Simulation summary

r2SCAN+rVV10//rev-vdW-DF2 gives the reaction Ni(CH2CHCH2)2(g) + H2(g) → Ni(s) + 2 CH3CHCH2(g) (remark: this method missed its lab check, putting depositions too far uphill) a ZPE-uncorrected reaction energy (electronic energies only) of -1.73 eV, a ΔrG at 200 °C, pi = 1 bar for every gas of -1.80 eV, a ΔrG at 300 °C, pi = 1 bar for every gas of -1.85 eV and a ΔrG at 400 °C, pi = 1 bar for every gas of -1.90 eV.